Computed values

With r2SCAN meta-GGA, we obtain for a PtGa₅(110) slab in I4/mcm, tetragonal an E_surf of 0.70 J/m2. Calculations on a HfSnO₄(111) slab in P2₁/c, monoclinic with r2SCAN meta-GGA yield an E_surf of 1.60 J/m2. Calculations on a NaAsTe₂(100) slab in I4₁md, tetragonal with r2SCAN meta-GGA yield an E_surf of 0.16 J/m2. Calculations on a GaP(202̄1) slab in P6₃/mmc, hexagonal with r2SCAN meta-GGA yield an E_surf of 0.10 J/m2. In experiments on GaP (F-43m), the surface energy is 0.94 J/m² ((110) face, fracture energy, fracture experiments).